Computed values

With r2SCAN, we obtain for Cu_Mo in D019 MoCo3 (25% Cu doping) a density of electronic states g(E) within roughly 0.4 eV on either side of the Fermi level of 0.843 states/eV per atom, a degree of spin polarisation around EF of -29.61 %, a total spin magnetic moment of the cell of 10.89 Bohr magnetons and a largest atomic spin magnetic moment of 1.524 Bohr magnetons.
With LDA, we obtain for Br_B in AlB2-type HfB2 (1 of 16 replaced) (remark: doubtful: the cell, or its vacuum, may be too small for this result) a density of electronic states g(E) within roughly 0.4 eV on either side of the Fermi level of 0.200 states/eV per atom.